Computed values

HfSiO4 [I41/amd], F on O's site next to a vacancy of Hf, charge 0, spin 1/2, about C1 symmetry by PBEsol on HSE06 geometries (remark: this charge is never the stable one) => total fluorine spin population 0.00 electrons, total hafnium spin population -0.01 electrons, total oxygen spin population 1.02 electrons, total silicon spin population -0.01 electrons
monoclinic HfO$_2$ [P2$_1$/c], F–S defect pair (F$_{i}$–S$_{O}$), q = 0, S = 1/2, 3-fold coordinated O site with a mean Hf–O distance of 2.08 Å, approximate C1 symmetry by DD-PBE0 on HSE06 geometries (remark: this charge is never the stable one) => total fluorine spin population 0.02 electrons, total hafnium spin population 0.04 electrons, total oxygen spin population 0.43 electrons, total sulfur spin population 0.52 electrons